compound	symmetry	functional	result
TiVSb	Pmmn, no. 59	r2SCAN	L* 77; CIELAB a* (+ red, − green) 1; colour coordinate b* 0.00; CIE 1976 a,b chroma 1
NpAm6O12	R-3, no. 148	HSE06	computed energy gap 1.33 eV